Simulation summary

HfCl4 adsorbed on amorphous Ta₂O₅ with 4.7 OH/nm² (1.27 nm² supercell, gas pressure 10 Pa) was studied in transition-state theory on rev-vdW-DF2//r2SCAN+rVV10 (remark: not checked against measurements; one patch of a glass that a learned potential made; the slab has a lower form), where its log10(θ) at adsorption-desorption equilibrium for the intact molecule, 250 °C, reactions ignored equals 0.0.